Computed values

CaYCuSeS2 [Cmcm]
functional: r2SCAN + SOC
undoped conductivity σ along lattice vector a divided by scattering time τ at 900 K: 0.0024 ×10¹⁸ per Ω m s
σb/τ (undoped, 900 K): 0.00041 ×10¹⁸ per Ω m s
undoped conductivity σ along lattice vector c divided by scattering time τ at 900 K: 0.0010 ×10¹⁸ per Ω m s

hexagonal La2O3 [P-3m1], at 300 K
functional: r²SCAN
phononic part of the thermal conductivity: 4.1 W/m-K
lattice thermal conductivity without isotope scattering: 4.1 W/m-K
lattice thermal conductivity including grain-boundary scattering (100 nm grains): 3.2 W/m-K
lattice thermal diffusivity: 1.9 mm²/s
CV: 2.18 MJ/(m³ K)
heat-capacity-weighted anharmonic linewidth-to-frequency ratio in percent: 3.8

ordered Sr2.5Ca0.5AlO4F [Fmm2], holes in the valence band
functional: r2SCAN + SOC
absolute Seebeck coefficient S(T = 300 K) at doping level N = 1e+18 cm⁻³: 678 μV K⁻¹
absolute Seebeck coefficient S(T = 300 K) at doping level N = 1e+19 cm⁻³: 480 μV K⁻¹
absolute Seebeck coefficient S(T = 300 K) at doping level N = 1e+20 cm⁻³: 286 μV K⁻¹
absolute Seebeck coefficient S(T = 300 K) at doping level N = 1e+21 cm⁻³: 112 μV K⁻¹

Cd2P2O7 [P-1]
functional: r²SCAN
strongest IR peak position: 1058 cm⁻¹
integrated molar absorption coefficient of the strongest IR band: 1471 km/mol
total integrated IR intensity: 7335 km/mol
highest LO frequency of the IR-active modes: 1211 cm⁻¹

O3 Sr1 V1 [P21/m]
functional: r2SCAN+U
remark: without LO-TO splitting
highest phonon wavenumber at q = 0 (without LO–TO splitting): 818 cm⁻¹

ottemannite Sn2S3, 300 K
functional: r2SCAN+rVV10
median velocity of phonons carrying heat along the worst-conducting direction: 1.3 km s⁻¹
median relaxation time of heat-carrying phonons along the lowest-κ direction: 18 ps

Janus SnSeS
functional: r2SCAN + SOC
remark: The undoped crystal's own electrons and holes change the coefficient by 10 μV/K or more up to 10¹⁸ per cm³ at 900 K, and the second set's often at heavier doping and lower temperature too. Those values hang on the gap, and on giving electrons and holes the same relaxation time. r2SCAN usually makes a gap too narrow. HSE06 gives these bands a gap of 1.48 eV
intrinsic carrier concentration at 600 K: 4.2e+15 cm^-3
intrinsic carrier concentration at 900 K: 3.2e+17 cm^-3

Fe3 Ge2 V2 [R3m], 600 K
functional: r²SCAN
median phonon mean free path for heat conduction: 20 nm
median vg (heat carriers): 3.5 km s⁻¹
median lifetime of heat-carrying phonons: 5.2 ps